When Ag substituting for Si (AgSi) in 4H-CSi (4H polytype, charge -1, spin 1, on the hexagonal site of Si, about C3v symmetry, nucleus: Si with 4 C at 1.84 to 1.90 Å, 1.84 Å from the atom with the most spin, mean of 6 alike) is calculated with PBEsol on HSE06 geometries (remark: the isotropic part lacks core polarization), the isotropic HFCC of ²⁹Si is 3.95 MHz and the silicon-29 dipolar hyperfine coupling constant (A∥ − A_iso)/2 is -0.38 MHz.
We ran r2SCAN on HSE06 geometries on Te on a lattice site adjacent to C on a lattice site (TeSi–CSi) in c-Si (charge +1, spin 1/2, about C3v symmetry, nucleus: Si with 4 Si at 2.36 Å, 9.24 Å from the atom with the most spin, mean of 3 alike) (remark: sensitive to the k-mesh; the isotropic part lacks core polarization) and found that its isotropic HFCC of ²⁹Si is -5.14 MHz and its silicon-29 dipolar hyperfine coupling constant (A∥ − A_iso)/2 is -0.29 MHz.